Simulation summary

1. MAX-phase Ti2GaN: PBEsol+DMFT at 600 K, paramagnetic DMFT mass renormalization 1.17, coefficient of the T-linear electronic heat capacity per formula unit in DMFT 5.1 mJ/(mol K²), instantaneous local moment from dynamical mean-field theory 1.535 μB, long-lived local magnetic moment (DMFT) 0.07 μB, DMFT bandgap E_g in the PM phase 0.0 eV